Calculated properties

[PBEsol on r2SCAN+rVV10 geometries] short-circuited metal-ferroelectric-metal capacitor of P4mm BaTiO3(001) with RuO2-terminated SrRuO3(001) as the metal, 17 cation planes thick, ending in BaO, cubic perovskite SrRuO3 strained to fit the film, abrupt single-domain model, with Sr in place of all the outermost cations at its top interface, polarized away from the top interface (remark: the same calculation in HSE06 missed its lab check; sensitive to spin; a band edge may be pinned at the Fermi level): electron barrier (interface that the polarization points away from) = 0.84 eV, electron barrier (interface that the polarization points toward) = 0.12 eV, hole barrier (interface that the polarization points away from) = 0.96 eV, hole barrier (interface that the polarization points toward) = 1.68 eV
[PBEsol on r2SCAN+rVV10 geometries] TiO2 in the rutile structure with Mg on 1 of the Ti sites and 1 O site left vacant in 8 formula units, lowest arrangement found, (101) film clamped to the lattice of RuO2, space group P1, the ideal rutile cell's axes (remark: this method missed its lab check; for one orientation of the dopants): optical permittivity along a = 6.24, optical permittivity along b = 6.07, optical permittivity along c = 6.87
[optB86b-vdW on r2SCAN geometries] Mo2C (space group Pbcn), Cu on Mo's site (remark: not checked against measurements): solution energy (against bulk Cu and bulk Mo) = 1.74 eV
[optB88-vdW//r2SCAN+rVV10] amorphous Si3N4 film surface with NH2 and NH site densities of 4.3 and 4.3 nm⁻², respectively, reaction N-H* + Ru(tmm)(CO)3 → N-Ru(CO)3(tmm·H)* (Ru(tmm)(CO)3 = tricarbonyl(trimethylenemethane)ruthenium) at a full inhibitor layer of benzenethiol (bound by PhSH + NH2* → C6H5S* + NH3; 3.4 per nm²), 1.16 nm² cell (remark: not checked against measurements; from a constrained structure, not a true saddle; its edge-sharing tetrahedra may be unusually reactive; one patch of a glass that a learned potential made; the slab has a lower form): transition-state energy (relative to the separated reactants) = 3.26 eV, activation barrier (from the adsorbed state) = 3.90 eV, shift of the transition-state energy by the inhibitor (inhibited less uninhibited surface, each at its best site) = 3.13 eV
[ωB97M-V//ωB97X-D3(BJ)] gas-phase dissociative ionization e⁻ + ScCl2(OMe) → ScCl2 + OCH3⁺ (rearranged) + 2 e⁻ (remark: not checked against measurements; unsure, as CCSD(T) disagrees): thermochemical threshold energy at 0 K = 12.15 eV
[DFT-r2SCAN] Σ75 (7-51)[11-2] symmetric tilt grain boundary in rock-salt HfN: radius of the largest interstitial hole, to the nearest nucleus = 2.50 Å
[harmonic transition-state theory on RPBE//rev-vdW-DF2] AlHI2* → AlHI* + I* on Al/Co-terminated CoAl(110) (remark: an adsorbate has partly split; the barrier may be too low, as DFT didn't follow the whole path): log10 of the forward rate constant in s⁻¹ (200 °C) = 10.5, log10 of the forward rate constant in s⁻¹ (300 °C) = 10.9, log10 of the forward rate constant in s⁻¹ (400 °C) = 11.1
[ωB97M-V//ωB97X-D3(BJ)] gas-phase dissociative electron attachment e⁻ + Cu(NH2)(acac) → Cu(acac) + NH2⁻, acac: acetylacetonato (remark: not checked against measurements; the double hybrid and the other functionals disagree): thermochemical threshold energy at 0 K = 1.68 eV